[PBEsol] WRuIrRh (space group No. 22): volume = 14.0 Å³/atom
[PBEsol] Cs2KTl3I6 (space group No. 8): calculated band gap = 2.70 eV
[HSE06] Mg5HgS2Se2Te2 (space group No. 1): density = 3.992 g/cm³, mean distance to the nearest neighbour = 2.541 Å, lattice constant a = 7.394 Å, lattice constant b = 7.396 Å, lattice constant c = 7.418 Å, mean distance from the Hg site to its 4 nearest neighbours = 2.683 Å
[GFN1-xTB (tight binding)] Sn6O (space group No. 162): bulk modulus = 185 GPa